1. tetragonal GeAs (I4mm): vdW-DF-cx density of states N(E) averaged over approximately EF ± 0.4 eV 0.302 states/eV per atom